Computed values

Within r2SCAN+rVV10, cubic CdIn2S4 is found to have a formation enthalpy of -0.8 eV per atom.
Nd2S3 (space group Pnma) was studied in r²SCAN, where its formation enthalpy equals -2.4 eV per atom. In experiments on it, the formation enthalpy is -1125.5 kJ/mol (orthorhombic, 298 K).
K2SnS2 (space group P21/c) was studied in r2SCAN+rVV10, where its formation enthalpy equals -1.1 eV per atom.
Within r²SCAN, Ca3Si2O6(OH)2·2H2O (space group Cc) is found to have a formation enthalpy of -2.3 eV per atom. As measured, Ca3Si2O7(H2O)3 (phase not stated) has a formation enthalpy of -4782.3 kJ/mol, or -2.3602 eV/atom (298 K).